Calculated properties

r2SCAN predicts that Na4Li2Sc4S9 [P3m1] (no spin) has a volume of 19.7 Å³ per atom.